DFT results

InPS4 (space group I-4); r²SCAN; mean Bader basin volume V_Bader of In: 18.8 Å³; mean Bader basin volume V_Bader of P: 10.2 Å³; mean Bader basin volume V_Bader of S: 30.2 Å³
monoclinic iridium tungsten oxide (IrWO6) (space group #14); r²SCAN; mean Bader basin volume V_Bader of Ir: 10.3 Å³; mean Bader basin volume V_Bader of W: 8.7 Å³; mean Bader basin volume V_Bader of O: 13.7 Å³
hexagonal Zr-Ir-Au-Al compound Zr3IrAu2Al3 (space group #189); r²SCAN; mean Bader basin volume V_Bader of Zr: 14.3 Å³; mean Bader basin volume V_Bader of Ir: 34.6 Å³; mean Bader basin volume V_Bader of Au: 30.6 Å³; mean Bader basin volume V_Bader of Al: 8.2 Å³
C6H8CdN10O2 (space group Fdd2); r²SCAN+rVV10; mean Bader basin volume V_Bader of Cd: 15.3 Å³; mean Bader basin volume V_Bader of C: 7.2 Å³; mean Bader basin volume V_Bader of O: 17.9 Å³; mean Bader basin volume V_Bader of N: 13.2 Å³; mean Bader basin volume V_Bader of H: 5.4 Å³
triclinic C12H12BiI3N2 (space group #2); r²SCAN+rVV10; mean Bader basin volume V_Bader of N: 14.8 Å³; mean Bader basin volume V_Bader of H: 6.7 Å³; mean Bader basin volume V_Bader of C: 10.6 Å³; mean Bader basin volume V_Bader of Bi: 23.3 Å³; mean Bader basin volume V_Bader of I: 51.0 Å³
orthorhombic lanthanum americium nitride (LaAm3N4) (space group #65); r²SCAN; mean Bader basin volume V_Bader of La: 19.1 Å³; mean Bader basin volume V_Bader of Am: 18.3 Å³; mean Bader basin volume V_Bader of N: 14.1 Å³
rhombohedral lanthanum yttrium sulfide (LaYS2) (space group #166); r²SCAN; mean Bader basin volume V_Bader of La: 22.9 Å³; mean Bader basin volume V_Bader of Y: 15.2 Å³; mean Bader basin volume V_Bader of S: 27.4 Å³
CuCl2·2H2O (space group Pmna); r²SCAN+U+rVV10; mean Bader basin volume V_Bader of Cu: 10.3 Å³; mean Bader basin volume V_Bader of O: 16.4 Å³; mean Bader basin volume V_Bader of H: 1.9 Å³; mean Bader basin volume V_Bader of Cl: 27.9 Å³
triclinic C12H12Cl3FN4O3S (space group #1); r²SCAN+rVV10; mean Bader basin volume V_Bader of F: 15.4 Å³
tetragonal calcium cobalt nitride (CaCoN) (space group #123); r²SCAN; mean Bader basin volume V_Bader of Ca: 12.8 Å³; mean Bader basin volume V_Bader of Co: 18.4 Å³; mean Bader basin volume V_Bader of N: 13.9 Å³
hexagonal scandium monoselenide (space group #194); r²SCAN; mean Bader basin volume V_Bader of Sc: 11.7 Å³; mean Bader basin volume V_Bader of Se: 29.6 Å³
Ca2Rh3IrP4 (space group P-4m2); r²SCAN; mean Bader basin volume V_Bader of Ca: 12.4 Å³; mean Bader basin volume V_Bader of Rh: 17.3 Å³; mean Bader basin volume V_Bader of Ir: 19.9 Å³; mean Bader basin volume V_Bader of P: 15.9 Å³
rhombohedral Ba-In compound Ba7In10 (space group #166); r²SCAN; mean Bader basin volume V_Bader of Ba: 33.7 Å³; mean Bader basin volume V_Bader of In: 36.7 Å³
monoclinic bismuth gallium zirconium oxide (BiGaZrO5) (space group #15); r²SCAN; mean Bader basin volume V_Bader of Bi: 18.6 Å³; mean Bader basin volume V_Bader of Ga: 8.8 Å³; mean Bader basin volume V_Bader of Zr: 10.0 Å³; mean Bader basin volume V_Bader of O: 14.5 Å³
monoclinic Co19Si8B4 (space group #5); r²SCAN; mean Bader basin volume V_Bader of Co: 10.3 Å³; mean Bader basin volume V_Bader of Si: 10.4 Å³; mean Bader basin volume V_Bader of B: 7.0 Å³
cubic titanium gallium antimonide (Ti6GaSb) (space group #200); r²SCAN; mean Bader basin volume V_Bader of Ti: 14.1 Å³; mean Bader basin volume V_Bader of Ga: 23.7 Å³; mean Bader basin volume V_Bader of Sb: 28.0 Å³